Simulation summary

HSE06 predicts that the S_O-W_Hf complex in baddeleyite-type HfO2 (charge 0, spin 1, on the O site with 3 Hf at a mean 2.08 Å, about C1 symmetry, nucleus: Hf with 7 O at 2.04 to 2.25 Å, 3.34 Å from the atom with the most spin) (remark: hardly checked against measurements for such a metal; the isotropic part lacks core polarization) has an isotropic ¹⁷⁷Hf hyperfine coupling a of 8.71 MHz and an axial ¹⁷⁷Hf hyperfine coupling b (A∥ = a + 2b) of -0.26 MHz. r2SCAN on HSE06 geometries gives the Al_Zr-F_O complex in HfZrO4 (Pc) (polar orthorhombic phase, Hf and Zr in alternate (001) planes, charge +1, spin 1/2, on the O site with 2 Hf and 1 Zr at a mean 2.11 Å, about C1 symmetry, nucleus: Hf with 7 O at 2.05 to 2.29 Å, 3.64 Å from the atom with the most spin) (remark: a lower, rearranged state exists; the isotropic part lacks core polarization) an isotropic ¹⁷⁷Hf hyperfine coupling a of -4.88 MHz and an axial ¹⁷⁷Hf hyperfine coupling b (A∥ = a + 2b) of 0.33 MHz. DD-PBE0 on HSE06 geometries predicts that Hf on Si's site next to Sn on Si's site in α-quartz SiO2 (P3221) (charge +1, spin 1/2, about C1 symmetry, nucleus: Hf with 6 O at 1.89 to 2.76 Å, part of the defect, 2.28 Å from the atom with the most spin) (remark: the isotropic part lacks core polarization) has an isotropic ¹⁷⁷Hf hyperfine coupling a of -20.4 MHz and an axial ¹⁷⁷Hf hyperfine coupling b (A∥ = a + 2b) of -0.42 MHz. HSE06 gives the B_Si-N_O complex in HfSiO4 (I41/amd) (charge -1, spin 1/2, about Cs symmetry, nucleus: Hf with 7 O at 2.12 to 2.30 Å and 1 N at 2.18 Å, 2.18 Å from the atom with the most spin) (remark: the isotropic part lacks core polarization) an isotropic ¹⁷⁷Hf hyperfine coupling a of -25.7 MHz and an axial ¹⁷⁷Hf hyperfine coupling b (A∥ = a + 2b) of 1.32 MHz. HSE06 predicts that the Hf_Ga-Li_Ga complex in monoclinic Ga2O3 (charge 0, spin 1/2, on the Ga site with 6 O at a mean 2.00 Å and the Ga site with 6 O at a mean 2.00 Å, about C1 symmetry, nucleus: Hf with 6 O at 1.93 to 2.23 Å, part of the defect, 4.73 Å from the atom with the most spin) (remark: the isotropic part lacks core polarization) has an isotropic ¹⁷⁷Hf hyperfine coupling a of -0.12 MHz and an axial ¹⁷⁷Hf hyperfine coupling b (A∥ = a + 2b) of 0.03 MHz. HSE06 gives the Ga_Al-Hf_Al complex in theta-Al2O3 (charge 0, spin 1/2, on the Al site with 4 O at a mean 1.77 Å and the Al site with 6 O at a mean 1.93 Å, about C1 symmetry, nucleus: Hf with 6 O at 2.02 to 2.25 Å, part of the defect and with the most spin) (remark: hardly checked against measurements for such a metal; this charge is never the stable one; the orbital term is left out, and may be large; the isotropic part lacks core polarization) an isotropic ¹⁷⁷Hf hyperfine coupling a of 214 MHz and an axial ¹⁷⁷Hf hyperfine coupling b (A∥ = a + 2b) of 9.32 MHz. r2SCAN on HSE06 geometries predicts that the Hf_La-V_La complex in A-type La2O3 (charge -3, spin 1/2, about C1 symmetry, nucleus: Hf with 5 O at 1.99 to 2.13 Å, part of the defect, 4.05 Å from the atom with the most spin) (remark: not fully relaxed; probably depends on the cell's size; the isotropic part lacks core polarization) has an isotropic ¹⁷⁷Hf hyperfine coupling a of 20.8 MHz and an axial ¹⁷⁷Hf hyperfine coupling b (A∥ = a + 2b) of 0.19 MHz. DD-PBE0 on HSE06 geometries gives the Hf_Ge-Si_Ge complex in quartz-type GeO2 (charge +1, spin 1/2, about C1 symmetry, nucleus: Hf with 4 O at 1.90 to 2.10 Å, part of the defect, 2.1 Å from the atom with the most spin) (remark: HSE06, which gave the structure, may spread the hole too far; the isotropic part lacks core polarization) an isotropic ¹⁷⁷Hf hyperfine coupling a of -26.4 MHz and an axial ¹⁷⁷Hf hyperfine coupling b (A∥ = a + 2b) of 1.71 MHz.